DFT results

At the r2SCAN meta-GGA level, orthorhombic Ba2AlAsSe5 (Pnma) shows a r2SCAN band gap before spin-orbit correction of 2.42 eV.

At the r2SCAN meta-GGA level, Cs2PdTeO6 (P-3m1) shows a r2SCAN band gap before spin-orbit correction of 2.48 eV.

At the r2SCAN meta-GGA level, CsTaBr6 (F-43m) shows a r2SCAN band gap before spin-orbit correction of 2.16 eV.

According to r2SCAN meta-GGA, orthorhombic RbMgAlH6 (Imma) has a r2SCAN band gap before spin-orbit correction of 3.76 eV.

According to r2SCAN meta-GGA, monoclinic NaGaMo2O8 (C2/c) has a r2SCAN band gap before spin-orbit correction of 4.11 eV.

According to r2SCAN meta-GGA, SrCa3Br8 (R-3m) has a r2SCAN band gap before spin-orbit correction of 4.94 eV.

At the r2SCAN meta-GGA level, rhombohedral Bi2S3 (bismuth sulfide) (R-3m) shows a r2SCAN band gap before spin-orbit correction of 1.02 eV. In experiments on Bi2S3 (orthorhombic, Pnma), the band gap is 1.3 eV.

According to r2SCAN meta-GGA, HgCd7Te8 (F-43m) has a r2SCAN band gap before spin-orbit correction of 0.90 eV.

At the r2SCAN meta-GGA level, monoclinic LaHgO2Cl (P21/m) shows a r2SCAN band gap before spin-orbit correction of 3.21 eV.

According to r2SCAN meta-GGA, triclinic C17H15ClO3S (P-1) has a r2SCAN band gap before spin-orbit correction of 3.50 eV.

According to r2SCAN meta-GGA, orthorhombic V(SO4)F3 (Pbcn) has a r2SCAN band gap before spin-orbit correction of 1.04 eV.

At the r2SCAN meta-GGA level, monoclinic K2HgSiS4 (C2) shows a r2SCAN band gap before spin-orbit correction of 2.60 eV.

According to r2SCAN meta-GGA, Tl6SnBr8 (R-3) has a r2SCAN band gap before spin-orbit correction of 2.88 eV.

According to r2SCAN meta-GGA, monoclinic AuAsTe2 (P2) has a r2SCAN band gap before spin-orbit correction of 0.62 eV.

According to r2SCAN meta-GGA, orthorhombic MgScGaS4 (Pnma) has a r2SCAN band gap before spin-orbit correction of 2.15 eV.

At the r2SCAN meta-GGA level, tetragonal HgGaAlSe4 (I-4) shows a r2SCAN band gap before spin-orbit correction of 1.84 eV.